{"compound": "TlCdLa", "space_group": "P63/mmc", "method": "DFT-r2SCAN", "net magnetic moment μ [Bohr magnetons per atom]": 0.10}
{"compound": "Ni3Co3Mn4Si2", "space_group": "P-6m2", "method": "DFT-r2SCAN", "net magnetic moment μ [Bohr magnetons per atom]": 1.75}
{"compound": "ordered CdTe0.5Se0.25S0.25", "space_group": "I-42m", "method": "r2SCAN+rVV10", "net magnetic moment μ [Bohr magnetons per atom]": 0.00}
{"compound": "Lu5GeS5", "space_group": "C2/m", "method": "DFT-r2SCAN", "net magnetic moment μ [Bohr magnetons per atom]": 0.00}
{"compound": "TiTa5C6", "space_group": "C2/m", "method": "DFT-r2SCAN", "net magnetic moment μ [Bohr magnetons per atom]": 0.00}
{"compound": "GaYTeO6", "space_group": "P-31c", "method": "DFT-HSE06", "net magnetic moment μ [Bohr magnetons per atom]": 0.00}
{"compound": "Sc2Te3", "space_group": "R-3m", "method": "DFT-HSE06", "net magnetic moment μ [Bohr magnetons per atom]": 0.00}
{"compound": "In2Ag6Mg", "space_group": "P42/mnm", "method": "DFT-r2SCAN", "net magnetic moment μ [Bohr magnetons per atom]": 0.00}